Calculated properties

trigonal C4Hf3W3Zr2 [P3m1] by LDA => average DOS within approximately ±0.4 eV of the Fermi level 0.660 states/eV per atom
cubic Cr3NZn [Pm-3m] by PBEsol => average DOS within approximately ±0.4 eV of the Fermi level 1.068 states/eV per atom
ZrMoIr2Si2 [Pmc21], at 2 GPa by r2SCAN => average DOS within approximately ±0.4 eV of the Fermi level 0.427 states/eV per atom
trigonal Cu2SSe [P3m1] by r2SCAN => average DOS within approximately ±0.4 eV of the Fermi level 0.309 states/eV per atom
Co2PtNiAs2 [P-62m] by PBEsol (remark: doubtful) => average DOS within approximately ±0.4 eV of the Fermi level 0.731 states/eV per atom
orthorhombic RhRu11 [Amm2], +2.4% biaxial strain in the (010) plane by optB86b-vdW => average DOS within approximately ±0.4 eV of the Fermi level 0.910 states/eV per atom
trigonal Cd3Cu2MgO6 [P3m1], +1.6% biaxial strain in the (0001) plane, other dimensions held by r2SCAN => average DOS within approximately ±0.4 eV of the Fermi level 0.271 states/eV per atom, strain energy 4.674 meV per atom, average in-plane normal stress (+ tensile, − compressive) 3.633 GPa
Pd3As [I-4], -2% biaxial strain in the (001) plane by PBE => average DOS within approximately ±0.4 eV of the Fermi level 0.429 states/eV per atom
orthorhombic Mo2Si8TaW [Pmmm] by SCAN => average DOS within approximately ±0.4 eV of the Fermi level 0.202 states/eV per atom
hexagonal Co6LaSn4Y [P6/mmm] by r2SCAN (remark: doubtful) => average DOS within approximately ±0.4 eV of the Fermi level 0.757 states/eV per atom
HfZrMoN3 [P-3m1] by PBE => average DOS within approximately ±0.4 eV of the Fermi level 0.463 states/eV per atom
tetragonal AgAl2Co [P4/mmm], no spin by LDA => average DOS within approximately ±0.4 eV of the Fermi level 0.471 states/eV per atom
HfCoNiSi2 [Cmme] by AM05 => average DOS within approximately ±0.4 eV of the Fermi level 0.585 states/eV per atom
orthorhombic C2Ge4Si3Sn3 [Pmm2], +2% biaxial strain in the (100) plane by PBEsol => average DOS within approximately ±0.4 eV of the Fermi level 0.196 states/eV per atom, strain energy 6.268 meV per atom, average in-plane normal stress (+ tensile, − compressive) 2.308 GPa
tetragonal B2CrFe4Si [I4/mcm], at 10 GPa by PBEsol => average DOS within approximately ±0.4 eV of the Fermi level 0.977 states/eV per atom, degree of spin polarisation around E_F -12.94 %, largest atomic spin magnetic moment 1.061 Bohr magnetons
Au2In3Sn [R-3m], R-3m order with 25% unlike pairs by revPBE => average DOS within approximately ±0.4 eV of the Fermi level 0.352 states/eV per atom